Simulation summary

When Li2In2Se3S [C2] is calculated with r²SCAN+rVV10 shifted to the HSE06 gap, the refractive index n along [010] at λ = 589 nm is 2.44, the index of refraction at 589 nm along a principal axis tilted 18° from a is 2.45 and the principal refractive index at 589 nm (axis inclined 45° to c) is 2.46.
When SrGeAs2 [C2/c] is calculated with r²SCAN+rVV10 shifted to the HSE06 gap, the refractive index at 589 nm normal to the ab plane is 3.63, the refractive index n along [010] at λ = 589 nm is 4.05 and the index of refraction along a at a wavelength of 589 nm is 4.05.